r²SCAN predicts that Ag5MgSbO6 in P-31c has a vibrational free energy (50 K) of 51 meV/atom, a vibrational free energy (100 K) of 48 meV/atom, a vibrational free energy (200 K) of 33 meV/atom, a vibrational free energy (298 K) of 10 meV/atom, a vibrational free energy (600 K) of -101 meV/atom and a vibrational free energy (1000 K) of -305 meV/atom. r²SCAN predicts that trigonal IrGe4 in No. 152 has a vibrational free energy (50 K) of 29 meV/atom, a vibrational free energy (100 K) of 26 meV/atom, a vibrational free energy (200 K) of 7 meV/atom, a vibrational free energy (298 K) of -23 meV/atom, a vibrational free energy (600 K) of -159 meV/atom and a vibrational free energy (1000 K) of -398 meV/atom. r²SCAN predicts that tetragonal Bi2HoO4Cl in No. 123 has a vibrational free energy (50 K) of 48 meV/atom, a vibrational free energy (100 K) of 45 meV/atom, a vibrational free energy (200 K) of 30 meV/atom, a vibrational free energy (298 K) of 6 meV/atom, a vibrational free energy (600 K) of -107 meV/atom and a vibrational free energy (1000 K) of -314 meV/atom. r²SCAN predicts that orthorhombic PdLi2O2 in No. 71 has a vibrational free energy (50 K) of 70 meV/atom, a vibrational free energy (100 K) of 69 meV/atom, a vibrational free energy (200 K) of 62 meV/atom, a vibrational free energy (298 K) of 48 meV/atom, a vibrational free energy (600 K) of -30 meV/atom and a vibrational free energy (1000 K) of -188 meV/atom. r²SCAN predicts that monoclinic RhSr2F7 in No. 14 has a vibrational free energy (50 K) of 48 meV/atom, a vibrational free energy (100 K) of 45 meV/atom, a vibrational free energy (200 K) of 31 meV/atom, a vibrational free energy (298 K) of 8 meV/atom, a vibrational free energy (600 K) of -101 meV/atom and a vibrational free energy (1000 K) of -304 meV/atom. r²SCAN gives cubic BiRb3O3 in No. 198 a vibrational free energy (50 K) of 33 meV/atom, a vibrational free energy (100 K) of 27 meV/atom, a vibrational free energy (200 K) of 3 meV/atom, a vibrational free energy (298 K) of -32 meV/atom, a vibrational free energy (600 K) of -179 meV/atom and a vibrational free energy (1000 K) of -433 meV/atom. r²SCAN gives tetragonal Ru2MgO6 in No. 136 a vibrational free energy (50 K) of 74 meV/atom, a vibrational free energy (100 K) of 74 meV/atom, a vibrational free energy (200 K) of 68 meV/atom, a vibrational free energy (298 K) of 55 meV/atom, a vibrational free energy (600 K) of -18 meV/atom and a vibrational free energy (1000 K) of -169 meV/atom. r²SCAN predicts that Ba2CaF8 in Cm has a vibrational free energy (50 K) of 36 meV/atom, a vibrational free energy (100 K) of 33 meV/atom, a vibrational free energy (200 K) of 16 meV/atom, a vibrational free energy (298 K) of -12 meV/atom, a vibrational free energy (600 K) of -137 meV/atom and a vibrational free energy (1000 K) of -362 meV/atom. r²SCAN+rVV10 predicts that YAsS4 in P-1 has a vibrational free energy (50 K) of 40 meV/atom, a vibrational free energy (100 K) of 37 meV/atom, a vibrational free energy (200 K) of 21 meV/atom, a vibrational free energy (298 K) of -5 meV/atom, a vibrational free energy (600 K) of -126 meV/atom and a vibrational free energy (1000 K) of -345 meV/atom. r²SCAN gives Ba2LaO3 in Immm a vibrational free energy (50 K) of 33 meV/atom, a vibrational free energy (100 K) of 29 meV/atom, a vibrational free energy (200 K) of 11 meV/atom, a vibrational free energy (298 K) of -18 meV/atom, a vibrational free energy (600 K) of -150 meV/atom and a vibrational free energy (1000 K) of -383 meV/atom. r²SCAN predicts that layered perovskite IrSr2O4 has a vibrational free energy (50 K) of 51 meV/atom, a vibrational free energy (100 K) of 49 meV/atom, a vibrational free energy (200 K) of 35 meV/atom, a vibrational free energy (298 K) of 13 meV/atom, a vibrational free energy (600 K) of -94 meV/atom and a vibrational free energy (1000 K) of -293 meV/atom. r²SCAN predicts that Ir has a vibrational free energy (50 K) of 27 meV/atom, a vibrational free energy (100 K) of 23 meV/atom, a vibrational free energy (200 K) of 4 meV/atom, a vibrational free energy (298 K) of -27 meV/atom, a vibrational free energy (600 K) of -166 meV/atom and a vibrational free energy (1000 K) of -410 meV/atom. r²SCAN+rVV10 predicts that monoclinic MnAs2S4 in No. 12 has a vibrational free energy (50 K) of 35 meV/atom, a vibrational free energy (100 K) of 31 meV/atom, a vibrational free energy (200 K) of 13 meV/atom, a vibrational free energy (298 K) of -16 meV/atom, a vibrational free energy (600 K) of -145 meV/atom and a vibrational free energy (1000 K) of -376 meV/atom. r²SCAN predicts that monoclinic BaNa2Si2O6 in No. 4 has a vibrational free energy (50 K) of 76 meV/atom, a vibrational free energy (100 K) of 74 meV/atom, a vibrational free energy (200 K) of 63 meV/atom, a vibrational free energy (298 K) of 45 meV/atom, a vibrational free energy (600 K) of -43 meV/atom and a vibrational free energy (1000 K) of -214 meV/atom. r²SCAN predicts that B20-type MnGe has a vibrational free energy (50 K) of 30 meV/atom, a vibrational free energy (100 K) of 27 meV/atom, a vibrational free energy (200 K) of 9 meV/atom, a vibrational free energy (298 K) of -20 meV/atom, a vibrational free energy (600 K) of -153 meV/atom and a vibrational free energy (1000 K) of -388 meV/atom. r²SCAN predicts that tetragonal Sc2Ba2O5 in No. 123 has a vibrational free energy (50 K) of 52 meV/atom, a vibrational free energy (100 K) of 49 meV/atom, a vibrational free energy (200 K) of 36 meV/atom, a vibrational free energy (298 K) of 14 meV/atom, a vibrational free energy (600 K) of -91 meV/atom and a vibrational free energy (1000 K) of -288 meV/atom. r²SCAN predicts that tetragonal ZnSr2Ge2O7 in No. 113 has a vibrational free energy (50 K) of 63 meV/atom, a vibrational free energy (100 K) of 61 meV/atom, a vibrational free energy (200 K) of 49 meV/atom, a vibrational free energy (298 K) of 29 meV/atom, a vibrational free energy (600 K) of -68 meV/atom and a vibrational free energy (1000 K) of -253 meV/atom. r²SCAN gives orthorhombic HfCa2O4 in No. 61 a vibrational free energy (50 K) of 59 meV/atom, a vibrational free energy (100 K) of 57 meV/atom, a vibrational free energy (200 K) of 47 meV/atom, a vibrational free energy (298 K) of 29 meV/atom, a vibrational free energy (600 K) of -63 meV/atom and a vibrational free energy (1000 K) of -242 meV/atom. r²SCAN+U gives orthorhombic V2Mn3O8 in No. 64 a vibrational free energy (50 K) of 68 meV/atom, a vibrational free energy (100 K) of 66 meV/atom, a vibrational free energy (200 K) of 57 meV/atom, a vibrational free energy (298 K) of 41 meV/atom, a vibrational free energy (600 K) of -46 meV/atom and a vibrational free energy (1000 K) of -215 meV/atom. r²SCAN gives monoclinic AuNa5O4 in No. 12 a vibrational free energy (50 K) of 51 meV/atom, a vibrational free energy (100 K) of 49 meV/atom, a vibrational free energy (200 K) of 38 meV/atom, a vibrational free energy (298 K) of 18 meV/atom, a vibrational free energy (600 K) of -83 meV/atom and a vibrational free energy (1000 K) of -275 meV/atom. r²SCAN gives Rb2KScF6 in P21/c a vibrational free energy (50 K) of 36 meV/atom, a vibrational free energy (100 K) of 31 meV/atom, a vibrational free energy (200 K) of 11 meV/atom, a vibrational free energy (298 K) of -20 meV/atom, a vibrational free energy (600 K) of -155 meV/atom and a vibrational free energy (1000 K) of -392 meV/atom. r²SCAN gives kagome Sn2Fe3 a vibrational free energy (50 K) of 29 meV/atom, a vibrational free energy (100 K) of 25 meV/atom, a vibrational free energy (200 K) of 5 meV/atom, a vibrational free energy (298 K) of -25 meV/atom, a vibrational free energy (600 K) of -163 meV/atom and a vibrational free energy (1000 K) of -405 meV/atom. r²SCAN+rVV10 predicts that monoclinic SnHgAg2Te2Se2 in No. 5 has a vibrational free energy (50 K) of 17 meV/atom, a vibrational free energy (100 K) of 7 meV/atom, a vibrational free energy (200 K) of -27 meV/atom, a vibrational free energy (298 K) of -72 meV/atom, a vibrational free energy (600 K) of -254 meV/atom and a vibrational free energy (1000 K) of -557 meV/atom. r²SCAN gives monoclinic Tl3BS3 in No. 11 a vibrational free energy (50 K) of 33 meV/atom, a vibrational free energy (100 K) of 23 meV/atom, a vibrational free energy (200 K) of -9 meV/atom, a vibrational free energy (298 K) of -50 meV/atom, a vibrational free energy (600 K) of -219 meV/atom and a vibrational free energy (1000 K) of -501 meV/atom.